Calculated properties

When Se on O's site in monoclinic HfO2 (space group P21/c) (on the O site with 3 Hf neighbours at a mean 2.08 Å, net spin 1 μB at charge +1 and 0 μB at charge 0) is calculated with HISS (remark: it has rearranged away from the named sites; one charge is never the lowest (negative U); such barriers missed their lab check, and real ones can be far lower), the height of the crossing point above the initial-state minimum in the configuration coordinate diagram, electron capture at q = +1 is 1.19 eV and the Eb (Marcus), electron capture, q = +1 is 1.69 eV.
When interstitial Ir in alpha-Al2O3 (space group R-3c) (net spin 1 μB at charge +2 and 0 μB at charge +1) is calculated with HSE (remark: such barriers missed their lab check, and real ones can be far lower), the height of the crossing point above the initial-state minimum in the configuration coordinate diagram, electron capture at q = +2 is 0.68 eV, the Eb (Marcus), electron capture, q = +2 is 0.35 eV and the Marcus-theory energy barrier to hole capture, initial charge +1 is 0.90 eV.
When an O vacancy (V_O) in cubic Y₂O₃ (net spin 0 μB at charge 0 and 1 μB at charge -1) is calculated with DD-r2SCAN (remark: such barriers missed their lab check, and real ones can be far lower), the height of the crossing point above the initial-state minimum in the configuration coordinate diagram, electron capture at q = 0 is 0.00 eV and the Eb (Marcus), electron capture, q = 0 is 0.00 eV.
We ran r²SCAN on a substitutional Os impurity (Os_C) in cubic diamond (C) (net spin 0 μB at charge 0 and 1 μB at charge -1) (remark: one charge would lose its carrier to a band; the carrier changes its orbital on the way; such barriers missed their lab check, and real ones can be far lower) and found that its height of the crossing point above the initial-state minimum in the configuration coordinate diagram, electron capture at q = 0 is 0.18 eV.
When a substitutional Pd impurity (Pd_Si) in Si (net spin 1 μB at charge +1 and 0 μB at charge 0) is calculated with HSE (remark: the spin is unsure; the carrier changes its orbital on the way; from an extrapolated curve; such barriers missed their lab check, and real ones can be far lower), the hole capture barrier Eb (classical, CCD, initial charge state q = 0) is 0.06 eV.
We ran DD-r2SCAN on a substitutional Ga impurity at the P site (Ga_P) in InP (net spin 1 μB at charge -1 and 0 μB at charge -2) (remark: such barriers missed their lab check, and real ones can be far lower) and found that its height of the crossing point above the initial-state minimum in the configuration coordinate diagram, electron capture at q = -1 is 0.01 eV, its Eb (Marcus), electron capture, q = -1 is 0.01 eV and its Marcus-theory energy barrier to hole capture, initial charge -2 is 0.77 eV.
When a vacancy of O in wurtzite ZnO (space group P63mc) (net spin 1 μB at charge +1 and 0 μB at charge 0) is calculated with HISS (remark: one charge is never the lowest (negative U); from an extrapolated curve; such barriers missed their lab check, and real ones can be far lower), the height of the crossing point above the initial-state minimum in the configuration coordinate diagram, electron capture at q = +1 is 0.01 eV.
We ran DD-r2SCAN on a vacancy of O next to a vacancy of O in InGaZnO4 (space group P2/m) (with its cations ordered, on the O site with 1 Ga + 3 In neighbours at a mean 2.15 Å and the O site with 1 Ga + 3 In neighbours at a mean 2.15 Å, net spin 1 μB at charge +3 and 0 μB at charge +2) (remark: one charge is never the lowest (negative U); from an extrapolated curve; such barriers missed their lab check, and real ones can be far lower) and found that its height of the crossing point above the initial-state minimum in the configuration coordinate diagram, electron capture at q = +3 is 0.45 eV.
We ran HSE on a substitutional Fe impurity at the Ga site (Fe_Ga) in monoclinic Ga₂O₃ (on the Ga site with 6 O neighbours at a mean 2.00 Å, net spin 5 μB at charge 0 and 4 μB at charge -1) (remark: the host also self-traps holes; this level is far from its measurements; such barriers missed their lab check, and real ones can be far lower) and found that its hole capture barrier Eb (classical, CCD, initial charge state q = -1) is 2.02 eV and its Marcus-theory energy barrier to hole capture, initial charge -1 is 2.07 eV.
We ran HISS on a substitutional Cd impurity at the Si site (Cd_Si) in 4H-SiC (on the hexagonal site of Si, net spin 1 μB at charge -1 and 0 μB at charge -2) (remark: such barriers missed their lab check, and real ones can be far lower) and found that its height of the crossing point above the initial-state minimum in the configuration coordinate diagram, electron capture at q = -1 is 1.39 eV, its Eb (Marcus), electron capture, q = -1 is 1.70 eV and its Marcus-theory energy barrier to hole capture, initial charge -2 is 1.05 eV.
We ran DD-r2SCAN on the vacancy-Mn pair (V_Ga–Mn_Ga) in GaN (net spin 3 μB at charge -2 and 4 μB at charge -3) (remark: from an extrapolated curve; such barriers missed their lab check, and real ones can be far lower) and found that its hole capture barrier Eb (classical, CCD, initial charge state q = -3) is 1.81 eV.
We ran HSE on a substitutional Mn impurity at the La site (Mn_La) in hexagonal La₂O₃ (space group P3̄m1) (net spin 2 μB at charge +2 and 3 μB at charge +1) (remark: one charge is never the lowest (negative U); the carrier changes its orbital on the way; the host also self-traps holes; from an extrapolated curve; such barriers missed their lab check, and real ones can be far lower) and found that its hole capture barrier Eb (classical, CCD, initial charge state q = +1) is 0.00 eV.